Computed values

## wurtzite ZnO [P63mc], (10-10) surface, 8.5 Å film
r²SCAN results
calculated minimum direct band gap: 1.377 eV
observed: bulk ZnO (wurtzite, P63mc): band gap 3.2 eV

## Sc2F3Br3, Te substituting for Br (Te_Br) in a sheet, 1 in 12
GGA-PBE results
remark: doubtful
CBM depth below vacuum: 4.69 eV